PBE+D3 gives Au<sub>3</sub>CuSn<sub>4</sub> (#164) (ε<sub>biax</sub> = -1% in the (0001) plane) a density of states at the Fermi energy of 0.348 states/eV per atom.

optB88-vdW gives CdGeS<sub>2</sub> (#140) a density of states at the Fermi energy of 0.394 states/eV per atom.

PBE+D3(BJ) gives InBiSb<sub>2</sub>Te<sub>6</sub> (#160) (P = 0.5 GPa) a density of states at the Fermi energy of 0.026 states/eV per atom.

LDA predicts that VN (Fm-3m) (at 9 GPa) has a density of states at the Fermi energy of 0.818 states/eV per atom and a mean Fermi speed of 4.672 10⁵ m/s.

LDA predicts that NiCuSrAs<sub>2</sub> (#119) (+1.5% uniaxial deformation along [100]) has a density of states at the Fermi energy of 0.361 states/eV per atom.

PBE predicts that Cu<sub>2</sub>NiPt (#12) (ε<sub>biax</sub> = +3% in the (010) plane) has a density of states at the Fermi energy of 0.613 states/eV per atom, a mean Fermi speed of 4.526 10⁵ m/s, an E<sub>strain</sub> of 21.55 meV atom⁻¹ and an avg. in-plane stress (+ = tension) of 8.671 GPa.

PBE gives NbTaS<sub>8</sub> (#89) a density of states at the Fermi energy of 0.229 states/eV per atom, a Voigt–Reuss–Hill shear modulus of 52.32 GPa, a Young's modulus (Voigt–Reuss–Hill average) of 125.7 GPa, an elastic stiffness coefficient c<sub>11</sub> of 162.6 GPa, an elastic stiffness coefficient c<sub>12</sub> of 33.53 GPa and an elastic stiffness coefficient c<sub>13</sub> of 16.02 GPa.

optB88-vdW predicts that C15 Co<sub>2</sub>Ti (#227) (-3% uniaxial deformation along [001]) has a density of states at the Fermi energy of 1.426 states/eV per atom.